DFT results

We ran transition-state theory on rev-vdW-DF2//r2SCAN+rVV10 on the reaction OH* + PhPO3H2 → C6H6O3P* + H2O (PhPO3H2 = phenylphosphonic acid) on SiOCH, modeled as methylated amorphous SiO2 with 2.8 Si-CH3 and 1.4 OH per nm² (surface cell area 1.45 nm², p = 10 Pa) (remark: this method missed its lab check on sticking probabilities; one patch of a glass that a learned potential made; the slab may have a lower form) and found that its log₁₀ of the net reaction rate per surface site (s⁻¹) at 150 °C, side reactions ignored is -8.7, its log₁₀ of the net reaction rate per surface site (s⁻¹) at 250 °C, side reactions ignored is -7.3, its log₁₀ of the net reaction rate per surface site (s⁻¹) at 350 °C, side reactions ignored is -6.5 and its log₁₀ of the net reaction rate per surface site (s⁻¹) at 450 °C, side reactions ignored is -5.8.
We ran B3LYP-D4/C-PCM on In-N bond breaking by HF(aq) plus H3O⁺(aq) in InN modeled as an In(OH)F(H2O)-NHIn(OH)2(H2O) cluster (1 M pre-complexed etchant, +3 explicit H2O, new metal-ligand bond forms first) (remark: this method missed its lab check; the metal has fewer neighbors than in many solids, so may react far more easily than its film; the metal may hold too few waters; ωB97M-V's barriers on metals are below measured ones; forms with a further bridge, which can be much lower, were left out) and found that its G(top) − G(bottom) at 25 °C for the two points that set the ωB97M-V barrier is 78.1 kJ/mol.
When the ligand transfer O* + Htfac → O-H* + tfac* (tfac = trifluoroacetylacetonate), which hands tfac to a top Zn atom (originally bonded to 3 O) on bare wz-ZnO(10-10) (surface unit cell of 1.34 nm²) is calculated with RPBE//r2SCAN+rVV10 (remark: not checked against measurements), the ΔE_ads before reaction (negative if bound) is 0.22 eV, the reaction energy with the separated reactants as the zero of energy is -0.56 eV and the reaction energy (from the separated reactants to the product, in the surface's lowest form found) is -0.97 eV.
We ran G0W0 from r2SCAN + r2SCAN relaxation energies on Li on the C site in 4H-SiC (at the 2a Wyckoff position with 4 Si nearest neighbours, average distance 1.89 Å) (remark: an unsure finite-size correction; the host's gap may be too narrow; not converged with the cell's size; not checked against measurements) and found that its (+3/+2) triple donor level above the valence band is 1.39 eV.
When MoCl5 adsorbed on a full inhibitor layer of iodoethane (bound by EtI + H* → C2H5* + HI; 4.5 per nm²), less one molecule per cell, on a-Al2O3 (7.2 OH/nm²) (1.11 nm² surface unit cell) is calculated with transition-state theory on r2SCAN+rVV10 (remark: not checked against measurements; a better pose may have been missed; one patch of a glass that a learned potential made; the slab has a lower form; with estimated vibrations), the Arrhenius activation energy for molecular desorption (400 °C) is 0.58 eV, the log10(ν_des / s⁻¹) for desorption of the intact molecule at 400 °C is 16.5, the log10 k_des (k_des in s⁻¹) for desorption of the intact molecule at 250 °C is 11.0, the log10 k_des (k_des in s⁻¹) for desorption of the intact molecule at 400 °C is 12.2 and the log10 k_des (k_des in s⁻¹) for desorption of the intact molecule at 550 °C is 13.0.
When (Al,Sc):Hf0.5Zr0.5O2, tetragonal P42/nmc, 3.12% Al plus 3.12% Sc cation-site substitution with compensating vacancies on 1.56% of O sites (fully relaxed, single Hf15Zr15AlScO63 SQS) is calculated with r2SCAN+rVV10 (remark: not checked against measurements; the tetragonal cell is distorted, and is tetragonal only on average), the shortest pseudocubic lattice parameter is 5.059 Å, the intermediate edge length of the pseudocubic cell is 5.070 Å and the max(a_pc, b_pc, c_pc) is 5.172 Å.
We ran RPBE on r2SCAN geometries on Nb-site Re at the energy barrier top for 1/2[1-11] shear on (110) in Nb (space group Im-3m) (remark: not checked against measurements) and found that its segregation energy at the site closest to the fault plane (negative = bound) is 0.316 eV and its segregation energy at the lowest-energy site near the fault (negative = bound) is -0.004 eV.
When interstitial Al in amorphous MgAl2O4 (charge state q = +3, arithmetic mean over cells) is calculated with PBEsol on r2SCAN geometries (remark: not checked against measurements; a learned potential made the glass; a lower path may be missing), the barrier to diffuse 10 Å from its lowest-energy site is 3.33 eV.